Computed values

subsurface F interstitial in Ti5Si3(0001) (Si/Ti termination), most favorable subsurface site in the 2.15–4.3 Å depth range for the most weakly adsorbed atom at a coverage of 10.4 F atoms per nm² (5 per supercell), the rest left on the surface | BEEF-vdW on rescaled rev-vdW-DF2 geometries (remark: the same calculation in rev-vdW-DF2 missed its lab check on pure metals; reference state: metastable, as a structure with one of the layer's atoms under the surface lies lower) | energy relative to F on the surface -0.82 eV